the Ga2AsSb(110)–Cu interface was studied in DFT-r2SCAN, where its interfacial energy σ equals 0.963 J m-2.
Within DFT-r2SCAN, the InP(110)–MoSi2 interface is found to have an interfacial energy σ of 1.72 J m-2.